1. In2AuPdRh in Cmmm: r²SCAN modulus of elasticity in shear 32 GPa, Young's modulus 91 GPa
2. Nb5Se8 in C2/m: r2SCAN+rVV10 maximum atomic magnetic moment μ_max 0.88 μB, μ0M 0.00 T, unsigned degree of spin polarisation at EF 0.00 %, magnetic energy difference ΔE = E_other − EFM (lowest-energy other order) -74 meV per magnetic atom
3. KNaAgSeCl in Cmc21: r2SCAN+rVV10 ΔHf -1.30 eV atom⁻¹
4. Hf15NbGe16 in Cm: r²SCAN incompressibility 139 GPa
5. AuInGa14O24 in P1: r2SCANh magnetization M 0.00 μB per atom
6. Mo6BaO12 in I4/m: HSE calculated E_gap 1.51 eV
7. InCuTe2 in P212121: r2SCAN+rVV10 energy above the convex hull of competing phases 59 meV per atom
8. Ni7Na2O14 in R-3: r2SCAN+U ΔHf -0.96 eV atom⁻¹
9. MoSi6PSe8S8 in P1: r2SCAN+rVV10 ρ 3.35 g cm⁻³, cohesive energy Ec 4.01 eV atom⁻¹
10. YCsTe4 (112) surface in P4/nmm: r2SCAN+rVV10 surface energy 0.33 J/m2
11. Zr2TaAlC2 in P63/mmc: r²SCAN incompressibility 169 GPa
12. Ti3Hf6Sc3AsTe23 in P3: r²SCAN incompressibility 24 GPa
13. SrLi2C3 in I4/mmm: r²SCAN ρ 3.07 g cm⁻³, cohesive energy Ec 4.81 eV atom⁻¹
14. BiGa2S4 in P4/nnc: the study of doping limits (r2SCAN, against HSE06's band edges) n-type dopability limit below the conduction-band minimum (CBM) 0.71 eV
15. CuNdLi2OSeS in Pmmn: r2SCAN+rVV10 cell volume per atom 16.3 Å^3/atom
16. PtPbF6 in R-3: r2SCAN+rVV10 cell volume per atom 12.8 Å^3/atom
17. Mg2S2Cl3 in P-1: r²SCAN modulus of elasticity in shear 10 GPa, Young's modulus 25 GPa
18. NiBi2O4 in P4/ncc, ion: O, by: vacancy, directions: 3: a learned potential (on structures that it relaxed and DFT didn't) activation energy for oxygen migration in all three dimensions by the vacancy mechanism, from a machine-learned interatomic potential 0.74 eV
19. NiLa2GeO6 (112) surface in P21/c, against: GaAs: band alignment (HSE06, as a correction to r2SCAN+U) HSE06 CBO vs. GaAs 1.89 eV, Ev(GaAs) − Ev at the HSE06 level 1.51 eV, limiting band-offset barrier for carriers from GaAs at the most stable face (HSE06) 1.51 eV
20. Hf6N in R-3: r²SCAN magnetization M 0.00 μB per atom
21. KReN2 in P63/mmc: r²SCAN cell volume per atom 11.9 Å^3/atom
22. VAlO4 in Cmcm: r2SCAN+rVV10 magnetization M 0.00 μB per atom
23. Cs2Sr3Ti4O13H2 (100) surface in Fmm2: r2SCAN+rVV10 E_vac − E_VBM 2.78 eV
24. α-PbO2-type GeO2: r²SCAN STH binding energy 0.62 eV, single-particle level of the hole polaron measured from the VBM 1.77 eV